Crystal, Case, Functional, Remark, "Lower bound on log10 of the ratio of uptake rates, Ru(0001) to SiO₂, at 250 °C", Upper limit of log10(R_Ru(0001)/R_SiO₂) for uptake at 250 °C
clean Ru(0001) vs. amorphous SiO₂ with 4.1 OH/nm², "initial uptake of MoCl5 after the inhibitor butylphosphonic acid (100 Pa; a full layer wherever it stays), precursor at 10 Pa", transition-state theory on rev-vdW-DF2//r²SCAN+rVV10 (no better than guessing on published processes), "this method missed its lab check on sticking probabilities; first steps on ideal surfaces, not a film's selectivity; one patch of a glass that a learned potential made; the limits are for a further step that takes 1 s or no time; the slab has a lower form; this approach missed its lab check on selectivity; uptake on SiO2 is rough", -27.8, 5.7